scalar-relativistic r2SCAN run on an isolated pair of neutral He and Bi atoms, lowest electronic state found, spin-unrestricted finished: net number of unpaired spins at a separation of 1.4 Å = 1, net number of unpaired spins at a separation of 1.5 Å = 1, net number of unpaired spins at a separation of 1.6 Å = 1, net number of unpaired spins at a separation of 1.8 Å = 1, net number of unpaired spins at a separation of 2 Å = 3, net number of unpaired spins at a separation of 2.2 Å = 3
scalar-relativistic CCSD(T) run on Mn–Br pair (neutral atoms, isolated), lowest electronic state found, spin-unrestricted (remark: unlike r2SCAN's) finished: net number of unpaired spins at a separation of 0.4 Å = 0.00
scalar-relativistic r2SCAN run on Si–Kr pair (neutral atoms, isolated), lowest electronic state found, spin-unrestricted finished: net number of unpaired spins at a separation of 2 Å = 2, net number of unpaired spins at a separation of 2.2 Å = 2, net number of unpaired spins at a separation of 2.4 Å = 2, net number of unpaired spins at a separation of 2.6 Å = 2, net number of unpaired spins at a separation of 2.8 Å = 2
scalar-relativistic PBE0 run on Ni–Xe pair (neutral atoms, isolated), lowest electronic state found, spin-unrestricted (remark: unlike r2SCAN's) finished: net number of unpaired spins at a separation of 0.4 Å = 2
scalar-relativistic r2SCAN run on H–Bi pair (neutral atoms, isolated), lowest electronic state found, spin-unrestricted finished: net number of unpaired spins at a separation of 0.07 Å = 2, net number of unpaired spins at a separation of 0.1 Å = 2, net number of unpaired spins at a separation of 0.125 Å = 2, net number of unpaired spins at a separation of 0.15 Å = 2, net number of unpaired spins at a separation of 0.2 Å = 2, net number of unpaired spins at a separation of 0.25 Å = 2
scalar-relativistic r2SCAN run on Ne–Se pair (neutral atoms, isolated), lowest electronic state found, spin-unrestricted finished: net number of unpaired spins at a separation of 3 Å = 2
scalar-relativistic r2SCAN run on an isolated pair of neutral Ga and Pt atoms, lowest electronic state found, spin-unrestricted finished: net number of unpaired spins at a separation of 0.8 Å = 1, net number of unpaired spins at a separation of 0.9 Å = 1, net number of unpaired spins at a separation of 1 Å = 1, net number of unpaired spins at a separation of 1.1 Å = 1, net number of unpaired spins at a separation of 1.2 Å = 1, net number of unpaired spins at a separation of 1.3 Å = 1
scalar-relativistic r2SCAN run on Ga–Pd pair (neutral atoms, isolated), lowest electronic state found, spin-unrestricted finished: net number of unpaired spins at a separation of 0.7 Å = 1, net number of unpaired spins at a separation of 0.8 Å = 1, net number of unpaired spins at a separation of 0.9 Å = 3, net number of unpaired spins at a separation of 1 Å = 3, net number of unpaired spins at a separation of 1.1 Å = 1, net number of unpaired spins at a separation of 1.2 Å = 1
scalar-relativistic ωB97M-V run on Be–K pair (neutral atoms, isolated), lowest electronic state found, spin-unrestricted (remark: unlike r2SCAN's) finished: net number of unpaired spins at a separation of 1.6 Å = 1
scalar-relativistic r2SCAN run on V–Ru pair (neutral atoms, isolated), lowest electronic state found, spin-unrestricted finished: net number of unpaired spins at a separation of 1.2 Å = 1, net number of unpaired spins at a separation of 1.3 Å = 1, net number of unpaired spins at a separation of 1.4 Å = 1, net number of unpaired spins at a separation of 1.5 Å = 1, net number of unpaired spins at a separation of 1.6 Å = 1
scalar-relativistic r2SCAN run on Be–Ga pair (neutral atoms, isolated), lowest electronic state found, spin-unrestricted finished: net number of unpaired spins at a separation of 0.8 Å = 3, net number of unpaired spins at a separation of 0.9 Å = 3, net number of unpaired spins at a separation of 1 Å = 3, net number of unpaired spins at a separation of 1.1 Å = 3, net number of unpaired spins at a separation of 1.2 Å = 3, net number of unpaired spins at a separation of 1.3 Å = 3
scalar-relativistic r2SCAN run on an isolated pair of neutral P and Sc atoms, lowest electronic state found, spin-unrestricted (remark: spin-contaminated, so the true ground state's may differ) finished: net number of unpaired spins at a separation of 1.6 Å = 0.00
scalar-relativistic r2SCAN run on Zn–Ba pair (neutral atoms, isolated), lowest electronic state found, spin-unrestricted finished: net number of unpaired spins at a separation of 2.8 Å = 2, net number of unpaired spins at a separation of 3 Å = 2, net number of unpaired spins at a separation of 3.25 Å = 2
scalar-relativistic CCSD(T) run on an isolated pair of neutral S and Sr atoms, lowest electronic state found, spin-unrestricted (remark: unlike r2SCAN's) finished: net number of unpaired spins at a separation of 1.2 Å = 0.00, net number of unpaired spins at a separation of 1.4 Å = 0.00
scalar-relativistic r2SCAN run on an isolated pair of neutral Zn and Ge atoms, lowest electronic state found, spin-unrestricted finished: net number of unpaired spins at a separation of 0.6 Å = 0.00, net number of unpaired spins at a separation of 0.7 Å = 0.00, net number of unpaired spins at a separation of 0.8 Å = 0.00, net number of unpaired spins at a separation of 0.9 Å = 2, net number of unpaired spins at a separation of 1 Å = 2, net number of unpaired spins at a separation of 1.1 Å = 2
scalar-relativistic ωB97M-V run on an isolated pair of neutral Li and Y atoms, lowest electronic state found, spin-unrestricted (remark: unlike r2SCAN's) finished: net number of unpaired spins at a separation of 0.4 Å = 2